Simulation summary

PBEsol run on orthorhombic RbBF4 (Cmcm) (remark: without LO-TO splitting) finished: highest zone-center phonon frequency = 1067 cm⁻¹
LDA run on rock-salt ScP (Fm-3m) (remark: without LO-TO splitting) finished: highest zone-center phonon frequency = 333 cm⁻¹
PET-OMat-S (machine-learned potential) run on trigonal YAl3Ga2N6 (P3m1) (remark: without LO-TO splitting) finished: highest zone-center phonon frequency = 718 cm⁻¹
SevenNet-l3i5+D3(BJ) (machine-learned potential) run on trigonal HgCd3S2Se2 (P3m1) (remark: without LO-TO splitting) finished: highest zone-center phonon frequency = 277 cm⁻¹